DFT-LDA predicts that polar orthorhombic (Pca21) ZrO2 with Mo on 12.5% of the cation sites and compensating vacancies on 6.25% of the cation sites (stress-free, one quasi-random Zr26Mo4O64 cell) has a mean strain-clamped static permittivity, electronic plus ionic of 29.0, a static relative permittivity εr along the long axis a at constant strain of 22.9, a static dielectric tensor component ε22 at constant strain of 31.1 and a static dielectric tensor component ε33 at fixed strain, with 3 along the polar axis c of 32.9.

r2SCAN+rVV10 predicts that initially unpassivated NiAl(110) with chlorine adsorbed to an areal density of 17.3 atoms/nm² (surface area of 0.92 nm² per cell) (remark: a rebuilt layer, which a real surface needn't reach; from a provisional projection) has a pre-modification mean ICOHP of the back bonds to Ni that survive, at surface Al that becomes bonded to 1 added Cl of -1.41 eV and an average Al-Ni back-bond ICOHP after surface modification (unbroken bonds, surface Al with 1 added Cl) of -1.50 eV.

r2SCAN+rVV10 gives PH3 adsorbed on single-layer MoS2 without a substrate (molecular adsorption, coverage 0.72 nm⁻²) a shortest non-bonded adsorbate P to surface S distance of 3.47 Å and a largest change in phosphorus-hydrogen bond length on adsorption of 0.002 Å.

B2GP-PLYP-D3(BJ)//ωB97X-D3(BJ) gives the gas-phase dissociative ionization e⁻ + AsMe → As + CH3⁺ + 2 e⁻ (remark: not checked against measurements) a thermochemical onset at 0 K of 12.08 eV.

LAK on r2SCAN geometries predicts that a Ga atom (bonded to 4 O; 3.43 Å from the defect) at an O vacancy holding two H (charge +2; as one H on metal and a hydroxyl; the missing O was bonded to 2 In, 1 Ga and 1 Zn; nearest metals Ga at 1.9 Å, In at 2.2 Å, In at 2.6 Å, Zn at 2.6 Å and Zn at 3.5 Å) in low-density a-InGaZnO4 model with ρ = 4.75 g·cm⁻³ (remark: such values missed their lab check; a learned potential made the glass) has a ⁷¹Ga quadrupolar coupling constant C_Q of 21.4 MHz.

r2SCAN + T-matrix and Boltzmann transport predicts that H_O in rutile tin dioxide (defects of charge +1 at 1×10²⁰ cm⁻³, no scattering by free electrons or holes, mean over crystal directions) (remark: this method missed its lab check on dopants that give free carriers; the defect's scattering is probably a little low; rough, as a distortion around the defect is nearly unstable) has a relative reduction in κph (300 K) of 34 % and an additional thermal resistivity at 300 K of 11 m K/kW.

HSE06 ΔSCF on r2SCAN geometries predicts that an In atom (neighbours O at 1.99, 2.09, 2.15, 2.17 and 2.23 Å; nearest metal Zn at 2.93 Å; 2.33 Å from the defect) at an O vacancy (charge +2; the missing O was bonded to 3 In and 1 Zn; nearest metals In at 2.3 Å, In at 2.3 Å, Zn at 2.6 Å, In at 2.6 Å and In at 3.7 Å) in amorphous 5:1:3 indium-gallium-zinc oxide (remark: not checked against measurements; a learned potential made the glass; without the cell's charged background, about 0.2 eV higher per unit of positive charge) has an In 3d XPS binding energy shift vs. the mean over In atoms in the defect-free film of 0.15 eV.

r2SCAN meta-GGA gives a Ga atom (bonded to 4 O; 3.59 Å from the defect) at an O vacancy (charge +2; the missing O was bonded to 4 Ga; nearest metals Ga at 2.1 Å, Ga at 2.2 Å, Ga at 2.3 Å, Ga at 2.4 Å and Ga at 3.3 Å) in non-crystalline Ga2O3 (remark: such values missed their lab check; a learned potential made the glass; the sign means little, as η is near 1) a ⁷¹Ga quadrupolar coupling constant C_Q of -13.7 MHz and a η (EFG) of 0.96.

vdW-DF2 predicts that AlEt3 adsorbed on Ir(111), with a quarter layer of O in fcc hollows (2×2) (molecular adsorption, coverage 0.98 nm⁻²) (remark: at best metastable, as a reacted form is lower in r2SCAN+rVV10) has a closest bonding distance of adsorbate Al to surface O of 1.94 Å.

DD-PBE0 predicts that a-In-Ga-Zn-O (In:Ga:Zn = 2:1:1) containing an O_i defect (at a site where it relaxes in charge state 0 to a peroxide ion, with O–In bonds of 2.25, 2.27 and 2.28 Å on one O and 2.15 and 2.59 Å on the other) (remark: a learned potential made the glass; not checked against measurements, and a related check on crystals missed; a single hole may be bound too weakly; one site in one model; a lower form of another sort isn't counted) has an effective electron correlation energy (U) of -0.45 eV.

ωB97M-V/SMD//B3LYP-D4 gives the breaking of the zinc–oxygen bond by aqueous HF2⁻ in the Zn(OH)(H2O)2–OGa(OH)2(H2O) cluster model of indium, gallium, zinc or tin oxide (for example IGZO or ITO) (alternative path (not the lowest found) with the incoming ligand adding to the metal first, 3 extra explicit waters, 1 M etchant) (remark: this method missed its lab check; the metal has fewer neighbors than in many solids, so may react far more easily than its film; the metal may hold too few waters; ωB97M-V's barriers on metals are below measured ones; forms with a further bridge, which can be much lower, were left out) an activation free energy at 25 °C (largest rise from the reactants or any earlier minimum) of 17.6 kJ mol⁻¹.

ωB97M-V/SMD//B3LYP-D4 predicts that the cleavage of the Nb–O bond by aqueous HF2⁻ in the NbO(OH)2-ONbO(OH)2 cluster model of Nb2O5 (3 extra explicit H2O, [etchant] = 1 M, incoming ligand coordinates to the metal first) (remark: this method missed its lab check; includes the metal's uptake of water; the metal may hold too few waters; forms with a further bridge, which can be much lower, were left out) has a G_rel of the 4th TS (Nb–O bond-breaking step, 25 °C, separated reactants as reference) of -45.8 kJ mol⁻¹ and a relative free energy of the product complex (PC) at 25 °C, with the sum of the isolated reactants set to zero of -46.5 kJ mol⁻¹.

HSE06 + transition-state theory with a kT/h prefactor gives a Si dangling bond (two Si and one O back bonds) near the interface of La-doped HfO2/SiO2/Si(001) (0.4 Å into the Si from interface 4, the lower (001) face of Si against SiO2, total charge 0, reaction: Si• + H2 → Si-H + H) (remark: one path at one site in one model; the released atom ends up bonded, not free; this method missed its lab check) a log10(k_forward [s⁻¹]), ZPE included, at 125 °C of 1.0, a log10(k_forward [s⁻¹]), ZPE included, at 400 °C of 6.1, a zero-point-corrected log10 of the reverse reaction rate in s⁻¹ at 125 °C of -4.2 and a zero-point-corrected log10 of the reverse reaction rate in s⁻¹ at 400 °C of 3.0.

DFT (PBEsol) gives Al substituting for Si at the coincidence interface of C54 TiSi2(001) with Ru(0001) (one impurity atom per 0.79 nm², supercell of 1:3 surface unit cells, 29.9° in-plane rotation, 2% and 1.4% strain applied to ruthenium, indexed with a < b < c) (remark: not checked against measurements; an idealized interface, with no sites tried inside the Ru) an energy change on moving the solute from a substitutional site in bulk TiSi2 to the most stable segregation site of -0.27 eV.

HSE06 ΔSCF on r2SCAN+rVV10 geometries predicts that a Si atom (in C3H9Si; bonded to 3 C, and to O of the surface) of the adsorbed product of the step O-H* + SiMe3(NMe2) → O-SiMe3* + HNMe2 on α-quartz SiO2(0001) with a geminal silanol surface concentration of 9.7 × 10¹⁴ cm⁻² (adsorbed at an areal density of 0.70/nm²) (remark: its lab check passed, but had no case like this; the product may have lower forms) has a binding energy Eb of the silicon 2p3/2 level with respect to the vacuum level of the surface without adsorbates (calibrated to one measured line) of 106.58 eV and a Si 2p3/2 binding energy shift relative to the substrate peak of -2.15 eV.

RPBE on rescaled r2SCAN geometries gives F migration by the interstitial mechanism in Ru2Al3 (I4/mmm) (remark: not checked against measurements; the barrier differs much at the rougher settings that chose the path) a diffusion barrier in the (001) plane without zero-point correction of 0.53 eV and an Em in the (001) plane (incl. r2SCAN ZPE) of 0.53 eV.